transition-state theory on r2SCAN+rVV10 gives the reaction SiH3CH3(g) + H* → SiH2CH3* + H2(g) (exchange with a surface group; the two bonds swap partners) at a surface Si atom on H/Si(001)-(2×1) surface (2.36 nm² surface cell) (remark: not checked against measurements) a common logarithm of the reaction rate in s⁻¹ per open site under 1 Torr of reactant gas at 400 °C of -14.2, a common logarithm of the reaction rate in s⁻¹ per open site under 1 Torr of reactant gas at 600 °C of -10.3, a common logarithm of the reaction rate in s⁻¹ per open site under 1 Torr of reactant gas at 800 °C of -7.8, a common logarithm of the reaction rate in s⁻¹ per open site under 1 Torr of reactant gas at 1000 °C of -6.1 and a log10 of the rate constant (s⁻¹) for reaction from the adsorbed state at 400 °C of -5.2.
transition-state theory on RPBE//r2SCAN+rVV10 gives the etch step Cl2(g) → Cl (held as an anion, near the surface but with no covalent bond to it) + Cl (on the site's own Si and its neighbour Ge), with the surface's Si-Ge parted (the first reaction of Cl2 near the Si-Ge back bond of (*Ge)(*GeCl)(*Si)SiCl) on Si0.5Ge0.5(100)-(2×1), with one Cl on each dimer atom (surface unit cell of 1.22 nm²) (remark: r2SCAN+rVV10 missed its lab check on barriers; another bond may react more easily; one random arrangement of the alloy) a log10 of the gas-surface reaction rate per open site in s⁻¹ at 1 Torr and 25 °C, gas phase as the initial state of -17.2, a log10 of the gas-surface reaction rate per open site in s⁻¹ at 1 Torr and 250 °C, gas phase as the initial state of -8.7 and a log10 of the gas-surface reaction rate per open site in s⁻¹ at 1 Torr and 600 °C, gas phase as the initial state of -4.1.
transition-state theory on r2SCAN+rVV10 predicts that the etch step (*O)2SiF2 + HCl(g) → (*O)SiClF2 + *OH (HCl breaking the Si-O back bond) on amorphous SiO2 (4.1 OH/nm²) (initial bond lengths at one Si site: Si–F 1.58 and 1.58 Å, Si–O 1.59 and 1.61 Å, cell area 1.45 nm²) (remark: this method missed its lab check on barriers; one patch of a glass that a learned potential made; one site of one small amorphous model; the reference surface relaxed to a lower form; the surface is metastable, as it has a lower form) has a log10 of the gas-surface reaction rate per open site in s⁻¹ at 1 Torr and 25 °C, gas phase as the initial state of -15.1, a log10 of the gas-surface reaction rate per open site in s⁻¹ at 1 Torr and 250 °C, gas phase as the initial state of -7.7, a log10 of the gas-surface reaction rate per open site in s⁻¹ at 1 Torr and 600 °C, gas phase as the initial state of -3.7, a log10 of the rate constant (s⁻¹) from the adsorbed state at 25 °C of -10.8, a log10 of the rate constant (s⁻¹) from the adsorbed state at 250 °C of -1.2 and a log10 of the rate constant (s⁻¹) from the adsorbed state at 600 °C of 3.8.